Simulation summary

HfO₂ (Pca2₁) doped with Ce at 6.25% of the cation sublattice, (111) layer under equibiaxial strain of +3%, one Hf₃₀Ce₂O₆₄ special quasi-random cell, domain-wall-free switching with interchange of spacer and polar sublayers by r2SCAN+rVV10 (remark: this method missed its lab check; real films switch at far lower fields) -> ideal coercive field from the steepest point of the switching energy profile, forward 10.4 MV/cm, intrinsic coercive field from the maximum slope of the switching path, backward 10.4 MV/cm
Hf₀.₅Zr₀.₅O₂ (Pca2₁) doped with Te at 3.12% of the cation sublattice, stress-free, single Zr₁₆Hf₁₅TeO₆₄ special quasirandom structure, collective polarization reversal through the Pbcm intermediate with oxygen crossing the cation planes by r2SCAN+rVV10 (remark: this method missed its lab check; real films switch at far lower fields) -> ideal coercive field from the steepest point of the switching energy profile, forward 16.2 MV/cm, intrinsic coercive field from the maximum slope of the switching path, backward 16.6 MV/cm
polar orthorhombic (Pca21) HfO2 with Ba on 3.12% of the cation sites and compensating vacancies on 1.56% of the O sites, (111) film at +1% biaxial strain, one quasi-random Hf31BaO63 cell, uniform polarization reversal through the tetragonal structure by PBEsol (remark: the same calculation in r2SCAN+rVV10 missed its lab check; the tetragonal structure is distorted; real films switch at far lower fields) -> ideal coercive field from the steepest point of the switching energy profile, forward 18.7 MV/cm, intrinsic coercive field from the maximum slope of the switching path, backward 9.1 MV/cm
polar orthorhombic (Pca21) ZrO2 with Sr on 3.12% of the cation sites and compensating vacancies on 1.56% of the O sites, (111) film at +1% biaxial strain, one quasi-random Zr31SrO63 cell, uniform polarization reversal with the polar and spacer layers swapping roles by r2SCAN+rVV10 (remark: this method missed its lab check; real films switch at far lower fields) -> ideal coercive field from the steepest point of the switching energy profile, forward 8.0 MV/cm, intrinsic coercive field from the maximum slope of the switching path, backward 7.5 MV/cm
wurtzite GaN with Mg on 4.17% of the cation sites and O on 4.17% of the anion sites, zero stress, one Ga₄₆Mg₂N₄₆O₂ SQS supercell, coherent switching path through the planar layered-hexagonal structure by r2SCAN+rVV10 (remark: this method missed its lab check; real films switch at far lower fields) -> ideal coercive field from the steepest point of the switching energy profile, forward 39.2 MV/cm, intrinsic coercive field from the maximum slope of the switching path, backward 39.1 MV/cm
polar Pca2₁ HfO₂ containing Ca on 3.12% of cation sites together with compensating O-site vacancies on 1.56% of O sites, Hf₃₁CaO₆₃ SQS (one configuration), (111) film strained biaxially by -2%, collective polarization reversal, anions crossing the cation planes, Pbcm-mediated by r2SCAN (remark: the same calculation in r2SCAN+rVV10 missed its lab check; real films switch at far lower fields) -> ideal coercive field from the steepest point of the switching energy profile, forward 18.9 MV/cm, intrinsic coercive field from the maximum slope of the switching path, backward 21.3 MV/cm
ZrO₂ (Pca2₁) doped with Ge at 6.25% of the cation sublattice, Zr₃₀Ge₂O₆₄ SQS (one configuration), (111) film strained biaxially by +2%, collective polarization reversal, anions crossing the cation planes, Pbcm-mediated by PBEsol (remark: the same calculation in r2SCAN+rVV10 missed its lab check; the polar phase is strongly distorted; real films switch at far lower fields) -> ideal coercive field from the steepest point of the switching energy profile, forward 18.9 MV/cm, intrinsic coercive field from the maximum slope of the switching path, backward 16.6 MV/cm
polar orthorhombic (Pca21) HfO2 with V on 6.25% of the cation sites and N on 3.12% of the anion sites, stress-free, one quasi-random Hf30V2O62N2 cell, uniform polarization reversal through the tetragonal structure by LDA (remark: the same calculation in r2SCAN+rVV10 missed its lab check; real films switch at far lower fields) -> ideal coercive field from the steepest point of the switching energy profile, forward 13.8 MV/cm, intrinsic coercive field from the maximum slope of the switching path, backward 22.0 MV/cm
polar o-phase of ZrO₂ (Pca2_1) with Sn substituting 6.25% of the cations and 1.56% of the O sites left vacant without charge compensation, stress-free, single Zr₃₀Sn₂O₆₃ special quasirandom structure, collective polarization reversal through the Pbcm intermediate with oxygen crossing the cation planes by LDA (remark: the same calculation in r2SCAN+rVV10 missed its lab check; real films switch at far lower fields) -> ideal coercive field from the steepest point of the switching energy profile, forward 13.1 MV/cm, intrinsic coercive field from the maximum slope of the switching path, backward 13.0 MV/cm
Hf₀.₅Zr₀.₅O₂ (Pca2₁) doped with Ti at 6.25% of the cation sublattice, Hf₁₅Zr₁₅Ti₂O₆₄ SQS (one configuration), (111) film strained biaxially by +1%, collective polarization reversal, anions crossing the cation planes, Pbcm-mediated by r2SCAN (remark: the same calculation in r2SCAN+rVV10 missed its lab check; real films switch at far lower fields) -> ideal coercive field from the steepest point of the switching energy profile, forward 15.0 MV/cm, intrinsic coercive field from the maximum slope of the switching path, backward 15.9 MV/cm
polar orthorhombic (Pca21) Hf0.5Zr0.5O2 with Y on 6.25% of the cation sites and compensating vacancies on 1.56% of the O sites, (001) film at -1% biaxial strain, one quasi-random Hf15Zr15Y2O63 cell, uniform polarization reversal with the polar and spacer layers swapping roles by r2SCAN (remark: the same calculation in r2SCAN+rVV10 missed its lab check; real films switch at far lower fields) -> ideal coercive field from the steepest point of the switching energy profile, forward 10.5 MV/cm, intrinsic coercive field from the maximum slope of the switching path, backward 8.0 MV/cm
ZrO₂ (Pca2₁) doped with Ce at 6.25% of the cation sublattice, Zr₃₀Ce₂O₆₄ SQS (one configuration), (001) film strained biaxially by 0%, collective polarization reversal, anions crossing the cation planes, Pbcm-mediated by PBEsol (remark: the same calculation in r2SCAN+rVV10 missed its lab check; real films switch at far lower fields) -> ideal coercive field from the steepest point of the switching energy profile, forward 14.1 MV/cm, intrinsic coercive field from the maximum slope of the switching path, backward 14.1 MV/cm
wurtzite AlN with Sc on 25% of the cation sites, (0001) film at +3% biaxial strain, one quasi-random Al36Sc12N48 cell, uniform polarization reversal through the layered hexagonal structure by PBEsol (remark: the same calculation in r2SCAN+rVV10 missed its lab check; real films switch at far lower fields) -> ideal coercive field from the steepest point of the switching energy profile, forward 9.7 MV/cm, intrinsic coercive field from the maximum slope of the switching path, backward 9.3 MV/cm
wurtzite AlN containing 41.7 at.% scandium relative to total cations, (0001) epitaxial film, biaxial strain of +1%, alloy modelled by one Al₂₈Sc₂₀N₄₈ SQS, spatially uniform P reversal passing through hexagonal BN-like layers by PBEsol (remark: the same calculation in r2SCAN+rVV10 missed its lab check; real films switch at far lower fields) -> ideal coercive field from the steepest point of the switching energy profile, forward 9.3 MV/cm, intrinsic coercive field from the maximum slope of the switching path, backward 9.5 MV/cm
polar orthorhombic (Pca21) ZrO₂ with Ta on 3.12% of the cation sites and N on 1.56% of the anion sites, stress-free, single Zr₃₁TaO₆₃N special quasirandom structure, collective polarization reversal through the Pbcm intermediate with oxygen crossing the cation planes by r2SCAN+rVV10 (remark: this method missed its lab check; real films switch at far lower fields) -> ideal coercive field from the steepest point of the switching energy profile, forward 13.9 MV/cm, intrinsic coercive field from the maximum slope of the switching path, backward 13.6 MV/cm
wurtzite GaN containing 8.33 at.% boron relative to total cations, (0001) epitaxial film, biaxial strain of -3%, alloy modelled by one Ga₄₄B₄N₄₈ SQS, spatially uniform P reversal passing through hexagonal BN-like layers by LDA (remark: the same calculation in r2SCAN+rVV10 missed its lab check; real films switch at far lower fields) -> ideal coercive field from the steepest point of the switching energy profile, forward 62.0 MV/cm, intrinsic coercive field from the maximum slope of the switching path, backward 63.1 MV/cm
polar Pca2₁ ZrO₂ containing Sc on 6.25% of cation sites together with compensating O-site vacancies on 1.56% of O sites, Zr₃₀Sc₂O₆₃ SQS (one configuration), (001) film strained biaxially by -2%, collective polarization reversal, anions crossing the cation planes, Pbcm-mediated by r2SCAN (remark: the same calculation in r2SCAN+rVV10 missed its lab check; real films switch at far lower fields) -> ideal coercive field from the steepest point of the switching energy profile, forward 16.3 MV/cm, intrinsic coercive field from the maximum slope of the switching path, backward 16.9 MV/cm
wurtzite AlN containing 4.17 at.% ytterbium relative to total cations, zero stress, one Al₄₆Yb₂N₄₈ SQS supercell, coherent switching path through the planar layered-hexagonal structure by PBEsol (remark: the same calculation in r2SCAN+rVV10 missed its lab check; real films switch at far lower fields) -> ideal coercive field from the steepest point of the switching energy profile, forward 25.6 MV/cm, intrinsic coercive field from the maximum slope of the switching path, backward 26.0 MV/cm
HfO₂ (Pca2₁) doped with Si at 6.25% of the cation sublattice, Hf₃₀Si₂O₆₄ SQS (one configuration), (001) film strained biaxially by -3%, collective polarization reversal, anions crossing the cation planes, Pbcm-mediated by r2SCAN (remark: the same calculation in r2SCAN+rVV10 missed its lab check; real films switch at far lower fields) -> ideal coercive field from the steepest point of the switching energy profile, forward 26.4 MV/cm, intrinsic coercive field from the maximum slope of the switching path, backward 26.7 MV/cm
polar orthorhombic (Pca21) ZrO₂ with N on 3.12% of the anion sites and compensating vacancies on 1.56% of the O sites, free of stress, Zr₃₂O₆₁N₂ per cell, coherent 180° polarization switching through the tetragonal (t) phase by LDA (remark: the same calculation in r2SCAN+rVV10 missed its lab check; real films switch at far lower fields) -> ideal coercive field from the steepest point of the switching energy profile, forward 8.5 MV/cm, intrinsic coercive field from the maximum slope of the switching path, backward 7.6 MV/cm
wurtzite AlN containing 16.7 at.% indium relative to total cations, zero stress, one Al₄₀In₈N₄₈ SQS supercell, coherent switching path through the planar layered-hexagonal structure by LDA (remark: the same calculation in r2SCAN+rVV10 missed its lab check; real films switch at far lower fields) -> ideal coercive field from the steepest point of the switching energy profile, forward 33.2 MV/cm, intrinsic coercive field from the maximum slope of the switching path, backward 33.3 MV/cm
wurtzite Al₀.₇₅Sc₀.₂₅N with germanium substituted on 12.5% of cation sites and a compensating cation-vacancy concentration of 4.17% of cation sites, zero stress, one Al₂₈Sc₁₂Ge₆N₄₈ SQS supercell, coherent switching path through the planar layered-hexagonal structure by r2SCAN (remark: the same calculation in r2SCAN+rVV10 missed its lab check; real films switch at far lower fields) -> ideal coercive field from the steepest point of the switching energy profile, forward 21.0 MV/cm, intrinsic coercive field from the maximum slope of the switching path, backward 21.9 MV/cm
polar orthorhombic (Pca21) HfO2 with Gd on 12.5% of the cation sites and Ta on 12.5% of the cation sites, stress-free, one quasi-random Hf24Gd4Ta4O64 cell, uniform polarization reversal with oxygen crossing the cation planes, through Pbcm by r2SCAN (remark: the same calculation in r2SCAN+rVV10 missed its lab check; real films switch at far lower fields) -> ideal coercive field from the steepest point of the switching energy profile, forward 17.3 MV/cm, intrinsic coercive field from the maximum slope of the switching path, backward 17.8 MV/cm
wurtzite GaN with Lu on 16.7% of the cation sites, (0001) film at +1% biaxial strain, one quasi-random Ga40Lu8N48 cell, uniform polarization reversal through the layered hexagonal structure by r2SCAN (remark: the same calculation in r2SCAN+rVV10 missed its lab check; real films switch at far lower fields) -> ideal coercive field from the steepest point of the switching energy profile, forward 33.4 MV/cm, intrinsic coercive field from the maximum slope of the switching path, backward 33.7 MV/cm
wurtzite Ga₀.₇₅Sc₀.₂₅N containing 4.17 at.% indium relative to total cations, zero stress, one Ga₃₄Sc₁₂In₂N₄₈ SQS supercell, coherent switching path through the planar layered-hexagonal structure by LDA (remark: the same calculation in r2SCAN+rVV10 missed its lab check; real films switch at far lower fields) -> ideal coercive field from the steepest point of the switching energy profile, forward 23.9 MV/cm, intrinsic coercive field from the maximum slope of the switching path, backward 23.8 MV/cm
polar Pca2₁ HfO₂ containing Ba on 6.25% of cation sites together with compensating O-site vacancies on 3.12% of O sites, stress-free, single Hf₃₀Ba₂O₆₂ special quasirandom structure, collective polarization reversal through the Pbcm intermediate with oxygen crossing the cation planes by PBEsol (remark: the same calculation in r2SCAN+rVV10 missed its lab check; real films switch at far lower fields) -> ideal coercive field from the steepest point of the switching energy profile, forward 17.7 MV/cm, intrinsic coercive field from the maximum slope of the switching path, backward 17.7 MV/cm
polar orthorhombic (Pca21) HfO2 with Mo on 6.25% of the cation sites and compensating vacancies on 3.12% of the cation sites, stress-free, one quasi-random Hf29Mo2O64 cell, uniform polarization reversal with the polar and spacer layers swapping roles by PBEsol (remark: the same calculation in r2SCAN+rVV10 missed its lab check; another path to the same state is lower; real films switch at far lower fields) -> ideal coercive field from the steepest point of the switching energy profile, forward 12.9 MV/cm, intrinsic coercive field from the maximum slope of the switching path, backward 12.1 MV/cm
polar orthorhombic (Pca21) ZrO₂ with Ga on 3.12% of the cation sites and F on 1.56% of the anion sites, stress-free, single Zr₃₁GaO₆₃F special quasirandom structure, collective polarization reversal through the Pbcm intermediate with oxygen crossing the cation planes by PBEsol (remark: the same calculation in r2SCAN+rVV10 missed its lab check; real films switch at far lower fields) -> ideal coercive field from the steepest point of the switching energy profile, forward 13.0 MV/cm, intrinsic coercive field from the maximum slope of the switching path, backward 13.0 MV/cm
polar Pca2₁ Hf₀.₅Zr₀.₅O₂ containing Gd on 6.25% of cation sites together with compensating O-site vacancies on 1.56% of O sites, Hf₁₅Zr₁₅Gd₂O₆₃ SQS (one configuration), (111) film strained biaxially by +1%, collective polarization reversal, anions crossing the cation planes, Pbcm-mediated by PBEsol (remark: the same calculation in r2SCAN+rVV10 missed its lab check; real films switch at far lower fields) -> ideal coercive field from the steepest point of the switching energy profile, forward 18.1 MV/cm, intrinsic coercive field from the maximum slope of the switching path, backward 17.2 MV/cm
w-AlN:La with La at 8.33% of cation sites, located in every other (0001) cation plane, mechanically free, Al₄₄La₄N₄₈ cell, homogeneous polarity inversion along the layered hexagonal pathway by LDA (remark: the same calculation in r2SCAN+rVV10 missed its lab check; real films switch at far lower fields) -> ideal coercive field from the steepest point of the switching energy profile, forward 39.7 MV/cm, intrinsic coercive field from the maximum slope of the switching path, backward 39.6 MV/cm
polar Pca2₁ Hf₀.₅Zr₀.₅O₂ containing Sc on 6.25% of cation sites together with compensating O-site vacancies on 1.56% of O sites, -1% biaxially strained (001) film, disorder represented by a single Hf₁₅Zr₁₅Sc₂O₆₃ SQS, concerted polarization flip along the tetragonal pathway by r2SCAN (remark: the same calculation in r2SCAN+rVV10 missed its lab check; real films switch at far lower fields) -> ideal coercive field from the steepest point of the switching energy profile, forward 11.6 MV/cm, intrinsic coercive field from the maximum slope of the switching path, backward 11.0 MV/cm
polar orthorhombic (Pca21) Hf0.25Zr0.75O2 with Ge on 6.25% of the cation sites, stress-free, one quasi-random Zr23Hf7Ge2O64 cell, uniform polarization reversal with the polar and spacer layers swapping roles by r2SCAN (remark: the same calculation in r2SCAN+rVV10 missed its lab check; another path to the same state is lower; real films switch at far lower fields) -> ideal coercive field from the steepest point of the switching energy profile, forward 7.9 MV/cm, intrinsic coercive field from the maximum slope of the switching path, backward 8.2 MV/cm